Crystal, Space group, Case, Functional, Result
Ga₃AsP₂O₁₂, C2, under biaxial strain of +0.8% in the (001) plane, r²SCAN, average volume per atom 13.3 A^3/atom
ordered Ta₀.₅Nb₀.₅C, Pmm2, constrained to the TaNbN₂ lattice, PBEsol, nearest-neighbor distance averaged over all atoms 2.213 Å; mean distance between the carbon site and the 6 closest atoms 2.215 Å
ScNbO₄, P-4m2, -, MACE-MPA-0 (machine-learned potential), average volume per atom 10.9 A^3/atom
ordered Mg₀.₂₅Hg₀.₇₅S₀.₅Se₀.₅, Cm, -, PET-OMAD-S (machine-learned potential), average volume per atom 26.3 A^3/atom